When Cu3ScS3 (trigonal, P-3) is measured, the band gap is 1.86 eV (thermal gap from conductivity). We ran hybrid DFT (HSE06) on Cu3ScS3 (#162) and found that its calculated least direct gap is 2.28 eV, its density is 4.77 g/cm³ and its energy above competing phases is 13 meV/atom.
We ran hybrid DFT (HSE06) on Cs2LiLaBi2 (#137) and found that its calculated least direct gap is 1.59 eV.
When ZnGaAsTe (R3m) is calculated with hybrid DFT (HSE06), the calculated least direct gap is 0.79 eV.
We ran hybrid DFT (HSE06) on LaZnSbO (#129) and found that its calculated least direct gap is 0.61 eV, its density is 6.61 g/cm³ and its energy above competing phases is -87 meV/atom.
We ran HSE06+D3 on Mg(SO3F)2·H2O (#13) and found that its calculated least direct gap is 7.88 eV, its density is 2.26 g/cm³ and its energy above competing phases is 32 meV/atom.
We ran r²SCAN+U on HgZnCrCl4 (#82) and found that its calculated least direct gap is 1.69 eV.
When MnV2O7 (#2) is calculated with r²SCAN+U, the calculated least direct gap is 2.32 eV.
We ran hybrid DFT (HSE06) on Ba2PbWO6 (#12) and found that its calculated least direct gap is 3.05 eV, its density is 7.86 g/cm³ and its energy above competing phases is 67 meV/atom.
We ran HSEsol on AgBr2 (#12) and found that its calculated least direct gap is 2.11 eV, its density is 5.51 g/cm³ and its energy above competing phases is 10 meV/atom.
We ran PBE+U on Ba2CrOsO6 (#186) and found that its calculated least direct gap is 1.80 eV.
When rubidium orthovanadate (#9) is calculated with hybrid DFT (HSE06), the calculated least direct gap is 5.63 eV.
When LaPtSb (F-43m) is calculated with hybrid DFT (HSE06), the calculated least direct gap is 0.87 eV, the density is 9.57 g/cm³ and the energy above competing phases is 32 meV/atom.
Measurements on ZnGa2Se4 (I-4) find a band gap of 2.2 eV (defect chalcopyrite, 298 K, approximate). When defect chalcopyrite zinc gallium selenide (#82) is calculated with hybrid DFT (HSE06), the calculated least direct gap is 2.52 eV.
We ran hybrid DFT (HSE06) on DySeF (P4/nmm) (remark: 4f levels left out) and found that its calculated least direct gap is 1.76 eV.
When YAgZn2Te4 (#156) is calculated with hybrid DFT (HSE06), the calculated least direct gap is 1.98 eV.
We ran DFT (r2SCAN) on SrFeReN4 (#112) and found that its calculated least direct gap is 0.67 eV.
When MgGa2Te4 (#4) is calculated with hybrid DFT (HSE06), the calculated least direct gap is 2.11 eV.
When LiBaYSe3 (#11) is calculated with r²SCAN+rVV10, the calculated least direct gap is 1.79 eV.
We ran HSEsol on germanium ditelluride (#122) and found that its calculated least direct gap is 1.65 eV, its density is 5.42 g/cm³ and its energy above competing phases is 27 meV/atom.
We ran hybrid DFT (HSE06) on Al3SiO5N (#1) and found that its calculated least direct gap is 6.52 eV.
When RbAuTiTe3 (#11) is calculated with hybrid DFT (HSE06), the calculated least direct gap is 0.47 eV.
When CsFe(CO3)2 (#148) is calculated with DFT (r2SCAN), the calculated least direct gap is 1.86 eV.
When YAlH6 (R-3m) is calculated with hybrid DFT (HSE06), the calculated least direct gap is 3.78 eV.
When TlCoMn3O8 (R-3m) is calculated with hybrid DFT (HSE06), the calculated least direct gap is 2.97 eV.